Fr4N3Re (C2/c), missing N atom, site multiplicity 4, Wyckoff letter e, coordinates 0 0.85 0.25 / r²SCAN+rVV10 with HSE06 band edges (remark: The perfect crystal gains by a distortion that a defect or a carrier set off in another calculation, so it is probably unstable at 0 K, and these numbers are for the undistorted form) / zero-phonon energy for hole capture at a centre of charge 0: 1.57 eV / lattice relaxation energy for hole capture by the 0 charge state: 0.26 eV / E_em (radiative h⁺ capture, initial charge 0): 1.32 eV / PL band width W(300 K) for hole capture by the 0 state: 0.27 eV